DFT results

At the PBEsol level, a neutral Ni vacancy (site 5 of 5) in SnNi14Mn in P4/mmm (32-atom supercell) shows a mean outward shift of the defect site's first shell of neighbours of -0.022 Å and a largest shift of a host atom of 0.179 Å.
According to r2SCAN, Si-site Ge in RhRuMgSi in F-43m (1 out of 8) has a substitution energy of 0.76 eV.